DFT results

ScAuAgGa (F-43m), (110) surface, 6.9 Å film / PET-OMAD-S (machine-learned potential) (remark: doubtful: the cells may differ in a second way, such as a distortion that only some of them made, so their differences needn't come from the stated change) / E_surf 1.1 J/m²
YScRuAg (P4mm), (110) surface, 7.0 Å film / r2SCAN meta-GGA / E_surf 1.4 J/m²
ZrCo₄P₂(001) surface (P4₂/mnm, #136), 5.2 Å film / r2SCAN meta-GGA (remark: doubtful) / E_surf 2.3 J/m²
Ba₂TlPCl₂(112̄0) surface (P6̄m2, #187), 6.7 Å film / DFT (PBEsol) / E_surf 0.4 J/m²
Ni₅Cu(110) surface (P4/mmm, #123), 6.9 Å film / DFT (PBEsol) / E_surf 2.5 J/m²
W₂Al₅(100) surface (P4/mbm, #127), 4.6 Å film / HSE06 hybrid DFT (remark: doubtful: it includes the strain energy of another functional's geometry) / E_surf 2.1 J/m²
PtPd₆Au₂(100) surface (C2/m, #12), 12.5 Å film / DFT-LDA (remark: doubtful: it includes the strain energy of another functional's geometry) / E_surf 2.2 J/m²
CaTi₂N₃(010) surface (Immm, #71), 8.3 Å film / PET-OMat-S (machine-learned potential) / E_surf 1.1 J/m²
NbMoRuC(112̄0) surface (P6̄m2, #187), 4.5 Å film / r²SCAN+D3(BJ)-ATM / E_surf 3.0 J/m²
CaMgIn (P-62m), (10-10) surface, 20.7 Å film / PET-OMAD-S (machine-learned potential) / E_surf 0.8 J/m²
Cd2HgSe2Te (P3m1), (11-20) surface, 4.4 Å film / r²SCAN+D3(BJ) / E_surf 0.3 J/m²
SrCaCu₂P₂(112̄0) surface (P3̄m1, #164), 8.0 Å film / N12 (remark: doubtful: it includes the strain energy of another functional's geometry) / E_surf 1.0 J/m²
CrB-type YGe (Cmcm), (110) surface, 11.8 Å film / DFT (PBEsol) / E_surf 1.7 J/m²
ZrO₂(010) surface (C2/m, #12), 16.3 Å film / rigid-ion Morse (force field) / E_surf 2.4 J/m²; vs expt.: ZrO2 (phase not stated): mean surface energy 0.6 J/m²
ScNi₂Zn(110) surface (P4/mmm, #123), 11.0 Å film / r2SCAN meta-GGA / E_surf 1.3 J/m²
FeSbSe(010) surface (P2₁/c, #14), 6.0 Å film / DFT (PBEsol) / E_surf 1.1 J/m²
PdIn₂(010) surface (Fddd, #70), 4.9 Å film / HSE06 hybrid DFT (remark: doubtful: it includes the strain energy of another functional's geometry) / E_surf 0.8 J/m²
TaNbIn(100) surface (I4mm, #107), 6.9 Å film / r2SCAN meta-GGA / E_surf 2.3 J/m²
Ca₃InN₃(001) surface (Cmcm, #63), 12.5 Å film / SevenNet-l3i5 (machine-learned potential) / E_surf 0.5 J/m²
Ti₂TaSi₂(101) surface (P4/mbm, #127), 9.0 Å film / rev-vdW-DF2 (remark: doubtful: it includes the strain energy of another functional's geometry) / E_surf 2.8 J/m²
VPt₇(100) surface (I4/mmm, #139), 3.9 Å film / HSE06 hybrid DFT (remark: doubtful: it includes the strain energy of another functional's geometry) / E_surf 2.2 J/m²
Sr₃As₂(100) surface (Immm, #71), 11.4 Å film / DFT (PBEsol) / E_surf 0.8 J/m²
Rh₇Ni₂(0001) surface (P3̄1m, #162), 12.8 Å film / r²SCAN+rVV10 / E_surf 2.3 J/m²
InTeS (P21/c), (010) surface, 10.4 Å film / PBEsol+D3(BJ) (remark: doubtful: it includes the strain energy of another functional's geometry) / E_surf 0.5 J/m²